[r2SCAN+rVV10] bare NiSi(010) surface, indexed in Pnma with b as the shortest axis, MoF6 adsorbed, simulation cell cross-section 1.13 nm² (remark: a lower, reacted state exists; the adsorbed molecule has a nearly broken bond; the slab has a lower form): shortest distance from the molecule's F to the surface's Si = 1.67 Å, shortest distance from the molecule's F to the surface's Ni = 2.12 Å, elongation of the molecule's most stretched Mo-F bond on adsorption = 23 %, net Bader charge of the adsorbed molecule = -1.78 e